La on Hf's site next to N on O's site in HfO2 (Pca21) (charge +1, at a 3-fold site of O, C1 symmetry, local vibrational mode: the only one, mainly a stretch of O-N) was studied in r2SCAN (remark: its lab check passed, but had no case like this), where its change in harmonic vibrational frequency on ¹⁵N labelling of the ¹⁴N atom of the defect equals -18.3 1/cm and its change in harmonic vibrational frequency on ¹⁸O labelling of one ¹⁶O lying 1.39 Å from the N of the defect equals -25.3 1/cm.
Mg at the Si position (MgSi) in 4H-silicon carbide (P6$_{3}$mc) (4H polytype, charge -1, nearly C3v symmetry, local vibrational mode: the 3rd highest of 4, mostly of atoms other than the defect's Mg, in a phonon gap) was studied in r2SCAN (remark: its lab check passed, but had no case like this), where its Δω$_{harm}$ (²⁴Mg → ²⁶Mg at the defect Mg) equals -1.2 1/cm and its change in harmonic vibrational frequency when carbon-13 replaces one carbon-12 atom 2.09 Å from the defect's magnesium equals -15.5 1/cm.